First-principles data

compound; space group; case; method; remark; result
GaCuC4P2N2; Cmm2, orthorhombic; -; PET-OMAD-S (machine-learned potential); -; frequency of the highest optical mode at Γ in the computed cell 2240 cm-1
CsRbNa2SeTe; P4mm; -; PBEsol; -; "frequency of the highest optical mode at Γ in the computed cell 199.6 cm-1; E_mix (ref. Rb2Na2SeTe and Cs2Na2SeTe, both P4mm) 0.218 meV per atom"
AuAsO4; C2/c, monoclinic; -; r2SCAN+D3(BJ)-ATM; -; frequency of the highest optical mode at Γ in the computed cell 866.4 cm-1
Ga2Te3; Cc, monoclinic; -; r2SCAN; -; frequency of the highest optical mode at Γ in the computed cell 232.6 cm-1
Ni2RuIrSi2; P4mm, tetragonal; -; PET-OMat-S (machine-learned potential); -; frequency of the highest optical mode at Γ in the computed cell 445.2 cm-1
Ti2La2GeO9; C2/m, monoclinic; -; MACE-MPA-0 (machine-learned potential); -; frequency of the highest optical mode at Γ in the computed cell 818.3 cm-1
Mo2OF8; C2/m, monoclinic; -; rVV10; doubtful: the cells may be in different spin or electronic states, so their differences needn't come from the stated change; frequency of the highest optical mode at Γ in the computed cell 704.2 cm-1
Pb2Sn2Se3Te; Cm; -; LDA; -; frequency of the highest optical mode at Γ in the computed cell 138.4 cm-1
K2CsI3; P-3m1, trigonal; -; PBEsol; -; frequency of the highest optical mode at Γ in the computed cell 123.4 cm-1
Ba2CaTa2O8; R-3m; -; SevenNet-0 (machine-learned potential); -; frequency of the highest optical mode at Γ in the computed cell 886.7 cm-1
ordered Sr0.25Ca0.75Te; Cmmm, orthorhombic; -; r2SCAN+D3(BJ)-ATM; -; frequency of the highest optical mode at Γ in the computed cell 213.8 cm-1
TiSHBr; R3m, rhombohedral; -; HSE06+D3; -; frequency of the highest optical mode at Γ in the computed cell 1281 cm-1
LuSeO3F; P21/m, monoclinic; -; LC-ωPBE; -; frequency of the highest optical mode at Γ in the computed cell 939.6 cm-1
GaAg2BSeS3; P1, triclinic; -; r2SCAN; -; "frequency of the highest optical mode at Γ in the computed cell 616.8 cm-1; E_mix (ref. Ag2GaBS4 and Ag2GaBSe4, both I-4) 1.267 meV per atom"
TaCa2O3; C2/m, monoclinic; -; MACE-MPA-0 (machine-learned potential); -; frequency of the highest optical mode at Γ in the computed cell 426.6 cm-1
Y2LaC3O9F3; Amm2, orthorhombic; -; PBEsol; -; frequency of the highest optical mode at Γ in the computed cell 1473 cm-1
Bi7Sb; R3m, rhombohedral; -; MACE-MPA-0 (machine-learned potential); -; "frequency of the highest optical mode at Γ in the computed cell 121.2 cm-1; alloy formation energy referenced to the R-3m phases of bismuth and antimony -0.390 meV per atom"
SnPbCd2SeTe3; Pm; -; SevenNet-0 (machine-learned potential); -; "frequency of the highest optical mode at Γ in the computed cell 156.7 cm-1; E_mix (ref. Pb2Cd2SeTe3 and Sn2Cd2SeTe3, both Pm) -4.102 meV per atom"
ordered Sn0.5Ge0.5C; Cmmm, orthorhombic; -; SOGGA11; -; "frequency of the highest optical mode at Γ in the computed cell 773.0 cm-1; E_mix (ref. GeC and SnC, both P42/mnm) 36.33 meV per atom"
SeS3; P1, triclinic; -; rVV10; -; "frequency of the highest optical mode at Γ in the computed cell 514.7 cm-1; alloy formation energy referenced to the C2221 phases of sulfur and selenium 15.00 meV per atom"
MgBeO2; Pmc21; -; PBEsol; -; "frequency of the highest optical mode at Γ in the computed cell 834.5 cm-1; E_mix (ref. BeO and MgO, both P63mc) 76.69 meV per atom"
Fe2Sb; P4/nmm, tetragonal; -; SevenNet-l3i5 (machine-learned potential); -; frequency of the highest optical mode at Γ in the computed cell 250.6 cm-1
defect stannite Ga2ZnS4; -; -; r2SCAN; -; frequency of the highest optical mode at Γ in the computed cell 365.2 cm-1
KBeBr3; Cmc21; -; PET-OMat-S+D3(BJ) (machine-learned potential); doubtful: it relaxed to a cell whose proportions differ from the given one's by over 8%; frequency of the highest optical mode at Γ in the computed cell 542.4 cm-1
Ba2Pt3; P-3m1; -; PET-OMat-S (machine-learned potential); -; frequency of the highest optical mode at Γ in the computed cell 158.6 cm-1
Si3GeO8; P1; -; PBEsol; -; "frequency of the highest optical mode at Γ in the computed cell 1151 cm-1; E_mix (ref. GeO2 and SiO2, both C2) 6.731 meV per atom"
B2 ZrRu; -; -; PET-OMat-S (machine-learned potential); -; frequency of the highest optical mode at Γ in the computed cell 218.4 cm-1
YBiS2Se; P2/m; -; r2SCAN+D3(BJ); -; "frequency of the highest optical mode at Γ in the computed cell 272.4 cm-1; E_mix (ref. Bi2S2Se and Y2S2Se, both R-3m) 7.217 meV per atom"
Cd5MgTe6; Pm, monoclinic; -; HSE06; -; "frequency of the highest optical mode at Γ in the computed cell 249.3 cm-1; E_mix (ref. MgTe and CdTe, both R3m) 0.952 meV per atom"
PbKF3; Pmmn, orthorhombic; -; PBEsol; -; frequency of the highest optical mode at Γ in the computed cell 442.5 cm-1
Ga2ZnSe2S2; C2, monoclinic; -; HSE06; -; "frequency of the highest optical mode at Γ in the computed cell 342.4 cm-1; E_mix (ref. ZnGa2Se4 and ZnGa2S4, both I-42m) 4.022 meV per atom"
V2O5; P-1, triclinic; pressure: 3 GPa; SevenNet-0 (machine-learned potential); -; frequency of the highest optical mode at Γ in the computed cell 990.1 cm-1